Calculated properties

Crystal  Space group  Method  Energy separation of the spin-split valence bands [meV]  Spin-splitting parameter α of the valence band [eV Å]  Conduction-band spin splitting Δc [meV]  Conduction band spin splitting parameter αc [eV Å]
Rb3NaAu2P2  Pm, #6  r2SCAN + SOC  0.00  0.08  8  0.47
KHgAuS2  P2/c, #13  r2SCAN + SOC  0.00  0.00  0.00  0.00